Simulation summary

Task: estimate the r2SCAN meta-GGA result for SrLaAg2Ge2 [P-3m1].
Answer: density of electronic states g(E) within roughly 0.4 eV on either side of the Fermi level 0.578 states/eV per atom

Q: What does r2SCAN+rVV10 give for Zn3GaAl12 [P4/mmm]?
A: The density of electronic states g(E) within roughly 0.4 eV on either side of the Fermi level is 0.363 states/eV per atom.

Q: What does r2SCAN meta-GGA give for mercury on the zinc site (6-fold site) in TaZn₂ [P6₃/mmc, no. 194] (substituted fraction x = 1/24)?
A: The density of electronic states g(E) within roughly 0.4 eV on either side of the Fermi level is 0.547 states/eV per atom.

Task: estimate the DFT (PBEsol) result for Sc₆MnZnN₂ [R32, no. 155].
Answer: density of electronic states g(E) within roughly 0.4 eV on either side of the Fermi level 0.885 states/eV per atom, spin polarization near E_F -21.77 %, largest local magnetic moment (spin contribution) 3.289 μB and enthalpy of mixing ΔH_mix from the R3̄c end members Sc₃ZnN and Sc₃MnN 13.13 meV atom⁻¹